Simulation summary

r2SCAN+rVV10 gives an α-In₂Se₃-structured AlInSe₂Te monolayer ordered Se-Al-Te-In-Se from its bottom face (the polar form is the one with its fourfold metal below, uniform polarization reversal at fixed lattice, starting with the fourfold metal below and sixfold above, s is the path length over all atoms) (remark: not checked against measurements) a relative energy at s = 2.68 Å of 8.0 meV per 5-atom cell, a relative energy at s = 3.1 Å of 32.2 meV per 5-atom cell, a relative energy at s = 3.51 Å of 43.8 meV per 5-atom cell, a relative energy at s = 3.89 Å of 35.4 meV per 5-atom cell, a relative energy at s = 4.28 Å of 13.4 meV per 5-atom cell and a relative energy at s = 4.66 Å of -8.3 meV per 5-atom cell.